| crystal | system | functional | remark | result |
|---|---|---|---|---|
| Ta_3 on ML 1T-SnS₂ | lowest form found, including any reaction with the surface | rev-vdW-DF2 | the same calculation in r2SCAN+rVV10 missed its lab check; it reacts with the surface, and a lower structure may well be missing | Eb = [n E_adatom/slab − E_cluster/slab − (n − 1) E_slab]/n 1.31 eV; energy per metal atom referenced to the bulk phase of the metal -0.58 eV; binding energy per atom relative to free atoms (positive = bound) 8.83 eV |
| reaction of H₂O₂ with Zr(OH)₂F–OZr(OH)₃ (model compound for ZrO₂) in water that cleaves the Zr–O linkage but not the reagent's O–O bond | 3 further explicit waters, etchant at 1 mol/L, a path on which the metal first binds the new group | ωB97M-V/C-PCM//B3LYP-D4 | this method missed its lab check; the metal has fewer neighbors than in many solids, so may react far more easily than its film; the metal may hold too few waters; ωB97M-V's barriers on metals are below measured ones; forms with a further bridge, which can be much lower, were left out | Gibbs energy of activation at 25 °C taken as the largest increase from the reactants or any preceding minimum 61.6 kJ mol⁻¹; log10 of the Eyring rate constant per bond (s⁻¹) at 25 °C and 1 M etchant 2.0 |